Computed values

Compound  Symmetry  Functional  Theoretical band gap in the presence of spin-orbit coupling [eV]  D_calc [g/cm3]  Decomposition energy (negative if stable) [meV/atom]
ordered Hg0.2Zn0.8SiAs2  P1, #1  r²SCANh  1.79  5.14  10